DFT results

| Compound | Case | Method | Remark | Absolute IR intensity A per cell (E ∥ surface, both directions summed) [km/mol] |
|---|---|---|---|---|
| α-cristobalite SiO$_2$(101) slab bearing 4.9 single silanols (≡Si-OH) per square nanometer of surface | band of the antisymmetric Hf-Cl stretch of Cl bonded to Hf (one mode per cell) at the reacting site after the step Ga-O-H* + HfCl4 → Ga-O-HfCl3* + HCl (earlier: GaMe3 binds at O-H and loses Me as CH4, then H2O replaces the grafted group's Me with OH, releasing CH4 (twice)), computational cell 1.6 nm² in area | DFT (PBEsol) | not checked against measurements; another conformer than in r2SCAN+rVV10; the product may have lower forms; less sure, as it couples to atoms that were held; rough, from few k-points | 67 |